When orthorhombic CdZnSr4 (Cmmm) is calculated with PET-MAD-S 1.6 (machine-learned potential), the bulk modulus is 18 GPa.
We ran MACE-MPA-0 (machine-learned potential) on Zr6PtPd (Pm-3) and found that its bulk modulus is 132 GPa.
We ran PBEsol on Hg3Se2Te (P3m1) and found that its bulk modulus is 47 GPa.
We ran PBEsol on Tl3NbO4 (Imm2) and found that its bulk modulus is 21 GPa.